Crystal & Case & Method & Remark & e²Qq/h (¹⁴N) [MHz] & net unpaired spin inside the atomic Voronoi polyhedron [electrons] \\
\hline
wurtzite aluminium nitride & Na-on-Al substitution, charge 0, spin 1, about Cs symmetry, nucleus: N with 4 Al at 1.87 to 1.90 Å, 2.85 Å from the atom with the most spin, mean of 2 alike & r2SCAN on HSE06 geometries & - & -0.09 & 0.055 \\
zinc blende boron nitride & B-on-N antisite, charge +3, spin 1/2, about C1 symmetry, nucleus: N with 4 B at 1.55 to 1.58 Å, 2.02 Å from the atom with the most spin & r2SCAN on HSE06 geometries & this charge is never the stable one & 0.80 & 0.107 \\
hexagonal gallium(III) nitride & Rh at an interstitial site, charge +1, spin 1, about C3v symmetry, nucleus: N with 4 Ga at 1.92 to 2.13 Å and 1 Rh at 2.22 Å, 2.22 Å from the atom with the most spin, mean of 3 alike & r2SCAN on HSE06 geometries & - & 1.03 & 0.064 \\